Calculated properties

We ran r²SCAN on a neutral Co vacancy (V_Co) (site 1 of 4) in TiTa2NbCo8 (Pmm2) (24-atom supercell) (remark: doubtful) and found that its N(E) within ~0.4 eV of E_F is 1.160 states/eV per atom, its spin polarization near the Fermi level is -5.25 %, its total spin moment m_s of the cell is 22.12 μB and its largest atomic spin magnetic moment is 1.609 μB.
We ran TM on CaSn2Bi2(0001) (R-3m) (8.9 Å thick film) and found that its calculated band gap is 0.25 eV.
We ran r²SCAN+SOC on Pt7Cu4 (P-1) (remark: doubtful: it includes the strain energy of another functional's geometry) and found that its ΔE_f is -0.12 eV atom⁻¹.
When Sc2SbTe(11-20) (R-3m) (6.2 Å thick film) is calculated with r²SCAN+SOC (remark: doubtful: it includes the strain energy of another functional's geometry), the surface energy γ is 0.95 J/m².
We ran MACE-MPA-0+D3(BJ) (machine-learned potential) on Cd2Zn6SeSTe6 (Cm) and found that its G_VRH is 18.47 GPa, its aggregate Young's modulus Y (VRH) is 49.54 GPa, its maximum zone-centre vibrational frequency of the computational cell is 280.5 cm-1, its enthalpy of mixing ΔH_mix from the R3m end members CdZn3SeTe3 and CdZn3STe3 is -0.375 meV atom⁻¹, its ν_VRH is 0.341 and its aggregate compressional wave velocity V_P is 3.729 km s⁻¹.
We ran PBEsol on a Sn-for-As substitution (Sn_As) in Sr5Si2As (Fmmm) (1 of 4 replaced) and found that its N(E) within ~0.4 eV of E_F is 0.395 states/eV per atom.
We ran PET-OMat-S (machine-learned potential) on MnGaSi(1 1 0) (I4/mmm) (8.3 Å thick film) and found that its surface energy γ is 1.53 J/m².
When HfGaTl2 (Fmmm) is calculated with r²SCAN, the cell parameter a is 5.892 Å, the cell length b is 5.896 Å, the lattice parameter c is 9.935 Å, the ρ_calc is 12.64 g/cm^3, the average nearest-neighbor distance is 2.946 Å and the mean nearest-neighbour (NN) distance of thallium for a coordination number of 12 is 3.144 Å.
We ran r²SCAN on a Ta-for-Mg substitution (Ta_Mg) in ringwoodite (dimagnesium silicate) (1 of 8 replaced) (remark: doubtful: two programs disagree under PBEsol) and found that its largest atomic spin magnetic moment is 0.690 μB.
When scheelite-type lutetium(III) phosphate(0 0 1) (11.0 Å thick film) is calculated with HISS, the calculated band gap is 7.65 eV. Experimentally, bulk LuPO4 (I41/amd) has a band gap of 8.27 eV (approximate value).
When Nb5Al3(1 0 1) (I4/mcm) (9.1 Å thick film) is calculated with PET-OMAD-S (machine-learned potential), the surface energy γ is 2.13 J/m².
We ran PBEsol on Li4OBr2(1 0 0) (I4/mmm) (3.9 Å thick film) and found that its ionization energy is 5.70 eV.
When W2MoSe3STe2 (Cm) is calculated with HSE06+D3, the volume per atom is 21.3 A^3/atom.
We ran r²SCAN on a neutral Fe interstitial in Sr2Fe2OSe2F2 (I4/mmm) (36-atom cell) and found that its N(E) within ~0.4 eV of E_F is 0.192 states/eV per atom, its spin polarization near the Fermi level is -97.60 %, its total spin moment m_s of the cell is 34 μB and its largest atomic spin magnetic moment is 3.381 μB.
When Au2Cu2SnBi(1 0 0) (I4mm) (6.3 Å thick film) is calculated with r²SCAN, the work function is 4.45 eV.
When ZrTiVN4 (Cmc2_1) is calculated with r²SCAN+D3(BJ) (remark: doubtful: the cell and its end members may not have kept one structure), the enthalpy of mixing ΔH_mix from the Cmcm end members ZrTi2N4 and ZrV2N4 is -11.67 meV atom⁻¹.
We ran PBEsol on InAlSe2(0 1 0) (P-1) (20.2 Å thick film) and found that its electron affinity is 4.22 eV.
We ran r²SCAN+D3(BJ)-ATM on a Zn-for-Au substitution (Zn_Au) in Fr4AuBr3 (Cmmm) (1 of 4 replaced) and found that its total spin moment m_s of the cell is 1 μB and its largest atomic spin magnetic moment is 0.359 μB.
We ran MS0 on CaPtAl4(1 1 0) (Cmcm) (8.1 Å thick film) (remark: doubtful: it includes the strain energy of another functional's geometry) and found that its surface energy γ is 1.32 J/m².
When a thin (101)-oriented layer of Ta5W4Zn (~13 Å slab cut parallel to the {510} planes of the cubic parent structure) is calculated with HSE06, the work function is 3.93 eV.
When an In-for-Sn substitution (In_Sn) in CuSnBi (F-43m) (1 of 8 replaced) is calculated with LDA (remark: doubtful: it includes the strain energy of another functional's geometry), the substitution energy E_sub is -0.27 eV.
We ran PBEsol on Cr substituting for Cu in Cu2CdGeTe4 (I-42m) (1 in 8) (remark: doubtful: the moment doesn't fit the electron count, so bands are partly filled on this k-mesh) and found that its total spin moment m_s of the cell is 4.63 μB and its largest atomic spin magnetic moment is 3.703 μB.
We ran HSE06 on a Ga-for-Cd substitution (Ga_Cd) in Cu2CdSiS2Se2 (C2) (1 of 4 replaced) (remark: doubtful: it includes the strain energy of another functional's geometry) and found that its substitution energy E_sub is 1.16 eV.
When Rb3AuBr2 (Immm) is calculated with MACE-MPA-0 (machine-learned potential), the G_VRH is 6.76 GPa, the aggregate Young's modulus Y (VRH) is 17.22 GPa, the ν_VRH is 0.274, the aggregate compressional wave velocity V_P is 2.326 km s⁻¹, the polycrystalline transverse sound velocity is 1.299 km s⁻¹ and the Debye characteristic temperature from elastic data is 123.5 K.